{"compound": "CdAl4O7", "space_group": "C2/c", "method": "DD-RSH-CAM with spin-orbit coupling", "calculated DD-RSH-CAM minimum direct gap minus fundamental gap [eV]": 0.00}
{"compound": "orthorhombic indium(II) sulfide", "method": "DD-RSH-CAM with spin-orbit coupling", "calculated DD-RSH-CAM minimum direct gap minus fundamental gap [eV]": 0.59}
{"compound": "ordered CuGaTe₁.₅S₀.₅", "space_group": "C2, no. 5", "method": "DD-RSH-CAM with spin-orbit coupling", "calculated DD-RSH-CAM minimum direct gap minus fundamental gap [eV]": 0.00}
{"compound": "Sc4In2O9", "space_group": "P-3c1", "method": "DD-RSH-CAM with spin-orbit coupling", "calculated DD-RSH-CAM minimum direct gap minus fundamental gap [eV]": 0.00}
{"compound": "Ca12Be17O29", "space_group": "F-43m", "method": "DD-RSH-CAM", "calculated DD-RSH-CAM minimum direct gap minus fundamental gap [eV]": 0.00}
{"compound": "kesterite-type copper magnesium tin selenide", "method": "DD-RSH-CAM with spin-orbit coupling", "calculated DD-RSH-CAM minimum direct gap minus fundamental gap [eV]": 0.00}
{"compound": "BeCN₂", "space_group": "I4̄m2, no. 119", "method": "DD-RSH-CAM", "calculated DD-RSH-CAM minimum direct gap minus fundamental gap [eV]": 0.49}
{"compound": "AlSiSe₃", "space_group": "P3̄1m, no. 162", "method": "DD-RSH-CAM with spin-orbit coupling", "calculated DD-RSH-CAM minimum direct gap minus fundamental gap [eV]": 0.36}